DFT results

Formula & Case & Theory & C···I separation in the bond undergoing cleavage [Å] & Mayer bond order of the scissile carbon–iodine bond & d(Pt–C) of the forming bond [Å] & Mayer bond order of the forming Pt-C bond & d(Pt–I) of the forming bond [Å] & Mayer bond order of the forming Pt-I bond \\
\hline
the transition state of the gas-phase oxidative addition Pt(CH3)2(cod) + CH3CH2I → Pt(C2H5)(CH3)2(cod)I & singlet path; cod: 1,5-cyclooctadiene & ωB97X-D3(BJ) & 2.49 & 0.62 & 2.43 & 0.41 & 2.64 & 0.54 \\